First-principles data

XeF<sub>2</sub> on GaN(0001), top Ga atoms three-quarters OH-terminated and one-quarter H<sub>2</sub>O-terminated, molecular adsorbate, areal density 0.95 nm⁻²
functional: r2SCAN+rVV10
remark: the slab has an unscreened polarization field; the surface is metastable, as it has a lower form; at best metastable, as a reacted form is lower in r2SCAN+rVV10
adsorbate net charge from Bader analysis: -0.02 e
ΔE<sub>vac</sub> on adsorption: 0.04 eV

Al(C<sub>2</sub>H<sub>5</sub>)<sub>3</sub>* on Al/Ni-terminated NiAl(110) with 3.0 EtCp/nm², cell cross-section 1.64 nm^2
functional: rev-vdW-DF2
remark: it may split as it lands
q<sub>ads</sub> (Bader): -0.02 e
ΔΦ (after minus before adsorption): 0.65 eV
highest harmonic vibrational frequency of the adsorbate: 2979 cm⁻¹

AlH3(N(CH3)3) adsorbed on Al-terminated RuAl(100) precovered with 1.9 dmbd per nm², 1.61 nm² cell, dmbd: 2,3-dimethylbutadiene
functional: rev-vdW-DF2
q<sub>ads</sub> (Bader): -0.58 e
ΔΦ (after minus before adsorption): -0.48 eV
highest harmonic vibrational frequency of the adsorbate: 3062 cm⁻¹

N<sub>2</sub>H<sub>4</sub>/bixbyite-In<sub>2</sub>O<sub>3</sub>(111) (clean surface), molecular adsorbate, areal density 0.56 nm⁻²
functional: r2SCAN+rVV10
adsorbate net charge from Bader analysis: 0.14 e
ΔE<sub>vac</sub> on adsorption: -0.73 eV

Co(CH3CH(CH2)NC(CH3)NCH(CH3)CH3) adsorbed on Co/Si-terminated CoSi(100) precovered with 15.4 Si per nm², 1.56 nm² cell
functional: rev-vdW-DF2
remark: the surface itself rearranges; the layer rearranges into a higher form than its reference, and a lower one may exist; the layer is metastable
q<sub>ads</sub> (Bader): -1.64 e
ΔΦ (after minus before adsorption): -0.99 eV
highest harmonic vibrational frequency of the adsorbate: 3116 cm⁻¹

ZnEt2 adsorbed on bare diamond(100), with symmetric dimers (2×1), molecular adsorbate, areal density 0.99 nm⁻²
functional: r2SCAN+rVV10
remark: a lower magnetic state wasn't used; at best metastable, as a reacted form is lower in r2SCAN+rVV10
adsorbate net charge from Bader analysis: 0.45 e
ΔE<sub>vac</sub> on adsorption: -0.50 eV

CH<sub>3</sub>CH<sub>2</sub>CH<sub>2</sub>C adsorbed on the Ir(100) surface
functional: rev-vdW-DF2
q<sub>ads</sub> (Bader): -0.31 e
adsorption-induced work function shift Δφ for a surface area of 1.19 nm² per adsorbate: -0.54 eV
highest harmonic vibrational frequency of the adsorbate: 3009 cm⁻¹

SiH<sub>3</sub>CH<sub>3</sub>_ad on the Si termination of tetragonal WSi<sub>2</sub>(112) already bearing W adatoms at an areal density of 18.5 nm⁻², cell cross-section 1.24 nm^2
functional: rev-vdW-DF2
remark: an adsorbed state may be short-lived; it may split as it lands; the layer is metastable
q<sub>ads</sub> (Bader): -0.55 e
ΔΦ (after minus before adsorption): -0.03 eV
highest harmonic vibrational frequency of the adsorbate: 3025 cm⁻¹

NO adsorbed on θ-TaN(0001), with a full layer of NH in the places of the next N, coverage 1.12 per nm², intact
functional: r2SCAN+rVV10
remark: an idealized termination; a bond of the surface opens
adsorbate net charge from Bader analysis: -0.36 e
change in surface work function due to the adsorbate: 0.88 eV
modulus of the adsorbate's Hirshfeld-projected spin magnetic moment: 0.00 μB

CH<sub>2</sub> on MnP-type RhSi(011) (axes b < a < c), Si termination, precovered with 12.6 Si per nm², cell cross-section 1.58 nm^2
functional: rev-vdW-DF2
remark: the search may have missed a lower arrangement of the layer
q<sub>ads</sub> (Bader): -1.24 e
ΔΦ (after minus before adsorption): -0.17 eV
highest harmonic vibrational frequency of the adsorbate: 2991 cm⁻¹

Me-amd adsorbed on Ru(10-15) precovered with 13.3 O per nm², 1.35 nm² cell, Me-amd: N,N'-dimethylacetamidinate
functional: rev-vdW-DF2
remark: the layer rearranges into a higher form than its reference, and a lower one may exist; the search may have missed a lower arrangement of the layer
q<sub>ads</sub> (Bader): 0.04 e
ΔΦ (after minus before adsorption): -1.33 eV
highest harmonic vibrational frequency of the adsorbate: 3073 cm⁻¹

CHCHCHCH adsorbed on the Hf/N termination of HfN(100)
functional: rev-vdW-DF2
q<sub>ads</sub> (Bader): -1.64 e
adsorption-induced work function shift Δφ for a surface area of 1.03 nm² per adsorbate: 0.56 eV
highest harmonic vibrational frequency of the adsorbate: 2958 cm⁻¹

Ti(OiPr)4 adsorbed on bare GaAs(110), molecular adsorbate, areal density 0.55 nm⁻²
functional: r2SCAN+rVV10
adsorbate net charge from Bader analysis: -0.08 e
ΔE<sub>vac</sub> on adsorption: -1.10 eV

GeH<sub>4</sub> adsorbed on CH<sub>3</sub>-terminated Si(111), with one CH<sub>3</sub> on each top Si atom, molecular adsorbate, areal density 0.87 nm⁻²
functional: r2SCAN+rVV10
adsorbate net charge from Bader analysis: 0.00 e
ΔE<sub>vac</sub> on adsorption: 0.01 eV

atomic Br adsorbed on Al-terminated γ-TiAl(110) precovered with 7.3 Br per nm², cell cross-section 1.37 nm^2
functional: rev-vdW-DF2
remark: the surface itself rearranges; an adsorbed state may be short-lived; the layer has a lower arrangement that the search missed; may include a further rebuilding of the surface
q<sub>ads</sub> (Bader): -0.74 e
ΔΦ (after minus before adsorption): 0.03 eV
highest harmonic vibrational frequency of the adsorbate: 183 cm⁻¹

Al(CH<sub>3</sub>)<sub>2</sub>Cl on the Al/Rh-terminated (110) surface of RhAl at an initial CH<sub>3</sub> coverage of 7.9 nm⁻², cell cross-section 1.01 nm^2
functional: rev-vdW-DF2
q<sub>ads</sub> (Bader): -0.01 e
ΔΦ (after minus before adsorption): 0.47 eV
highest harmonic vibrational frequency of the adsorbate: 3009 cm⁻¹

Pt(CH<sub>3</sub>)<sub>2</sub>(CO)<sub>2</sub> adsorbed on Si-terminated PtSi(011) (axes b < a < c) precovered with 2.5 H per nm², cell cross-section 1.58 nm^2
functional: rev-vdW-DF2
remark: it may split as it lands
q<sub>ads</sub> (Bader): -0.89 e
ΔΦ (after minus before adsorption): 0.02 eV
highest harmonic vibrational frequency of the adsorbate: 3055 cm⁻¹

BF3 adsorbed on aminated monoclinic HfO2(001), with 3.8 bridging NH2 and 3.8 bridging OH per nm², coverage 0.95 per nm², intact
functional: r2SCAN+rVV10
remark: the surface is metastable, as it has a lower form
adsorbate net charge from Bader analysis: -0.06 e
ΔE<sub>vac</sub> on adsorption: 0.85 eV

NH<sub>2</sub> adsorbed on Cl-precovered Rh(211) with 5.6 Cl atoms per nm², cell cross-section 1.07 nm^2
functional: rev-vdW-DF2
q<sub>ads</sub> (Bader): -0.15 e
ΔΦ (after minus before adsorption): -0.16 eV
highest harmonic vibrational frequency of the adsorbate: 3396 cm⁻¹

GaMe3 adsorbed on bare Ge(111), with adatoms and rest atoms (2×2), molecular adsorbate, areal density 0.60 nm⁻²
functional: r2SCAN+rVV10
remark: at best metastable, as a reacted form is lower in r2SCAN+rVV10
adsorbate net charge from Bader analysis: -0.18 e
ΔE<sub>vac</sub> on adsorption: 0.26 eV

SiH<sub>3</sub>(NiPr<sub>2</sub>) adsorbed on bare rutile-phase SnO<sub>2</sub>(110), molecular adsorbate, areal density 0.78 nm⁻²
functional: r2SCAN+rVV10
remark: at best metastable, as a reacted form is lower in r2SCAN+rVV10
adsorbate net charge from Bader analysis: 0.23 e
ΔE<sub>vac</sub> on adsorption: -1.21 eV

NF<sub>3</sub> on the bare copper (100) surface, molecular adsorbate, areal density 0.99 nm⁻²
functional: r2SCAN+rVV10
remark: at best metastable, as a reacted form is lower in r2SCAN+rVV10
adsorbate net charge from Bader analysis: -0.05 e
change in surface work function due to the adsorbate: -0.21 eV

CHNH adsorbed on Al/Cu-terminated θ-CuAl<sub>2</sub>(101)
functional: rev-vdW-DF2
q<sub>ads</sub> (Bader): -1.20 e
adsorption-induced work function shift Δφ for a surface area of 1.41 nm² per adsorbate: -0.38 eV
highest harmonic vibrational frequency of the adsorbate: 3340 cm⁻¹

Hf(NEtMe)4 adsorbed on bare MgO(100), molecular adsorbate, areal density 0.71 nm⁻²
functional: r2SCAN+rVV10
adsorbate net charge from Bader analysis: -0.26 e
ΔE<sub>vac</sub> on adsorption: -0.03 eV

Ru(EtCp)2 adsorbed on bare β-Mo2N(001), molecular adsorbate, areal density 0.69 nm⁻²
functional: r2SCAN+rVV10
remark: partly dissociated, with a bond stretched by over 18%; the surface is metastable, as it has a lower form
adsorbate net charge from Bader analysis: -1.55 e
change in surface work function due to the adsorbate: -0.47 eV

SiH<sub>2</sub> on Si-terminated Mo<sub>3</sub>Si(110) with 14.8 preadsorbed Si atoms per nm², cell cross-section 1.35 nm^2
functional: rev-vdW-DF2
remark: the surface itself rearranges; an adsorbed state may be short-lived; the layer has a lower arrangement that the search missed
q<sub>ads</sub> (Bader): 0.14 e
ΔΦ (after minus before adsorption): -0.09 eV
highest harmonic vibrational frequency of the adsorbate: 2125 cm⁻¹

Ti(CH3)Cl adsorbed on Si/Ti-terminated C54-TiSi2(131) (axes a < b < c)
functional: rev-vdW-DF2
q<sub>ads</sub> (Bader): 0.09 e
adsorption-induced work function shift Δφ for a surface area of 1.11 nm² per adsorbate: -0.19 eV
highest harmonic vibrational frequency of the adsorbate: 2946 cm⁻¹

EtSH adsorbed on a free monolayer of MoSe2, molecular adsorbate, areal density 0.66 nm⁻²
functional: r2SCAN+rVV10
adsorbate net charge from Bader analysis: 0.00 e
ΔE<sub>vac</sub> on adsorption: 0.04 eV

H3Si-N(CH3)2 adsorbed on the bare (100) surface of ZrN, molecular adsorbate, areal density 0.73 nm⁻²
functional: r2SCAN+rVV10
adsorbate net charge from Bader analysis: -0.01 e
change in surface work function due to the adsorbate: -0.02 eV

O<sub>2</sub> on the bare silver (111) surface, molecular adsorbate, areal density 0.87 nm⁻²
functional: r2SCAN+rVV10
adsorbate net charge from Bader analysis: -0.49 e
change in surface work function due to the adsorbate: 0.35 eV
modulus of the adsorbate's Hirshfeld-projected spin magnetic moment: 1.26 μB

tmm adsorbed on Al-terminated Ni2Al3(10-11), tmm: trimethylenemethane
functional: rev-vdW-DF2
q<sub>ads</sub> (Bader): -1.50 e
adsorption-induced work function shift Δφ for a surface area of 1.21 nm² per adsorbate: -0.15 eV
highest harmonic vibrational frequency of the adsorbate: 3070 cm⁻¹

NO adsorbed on Mo(110) precovered with 2.7 CH2CHCH2 per nm², 1.12 nm² cell
functional: rev-vdW-DF2
q<sub>ads</sub> (Bader): -1.45 e
ΔΦ (after minus before adsorption): 0.14 eV
highest harmonic vibrational frequency of the adsorbate: 645 cm⁻¹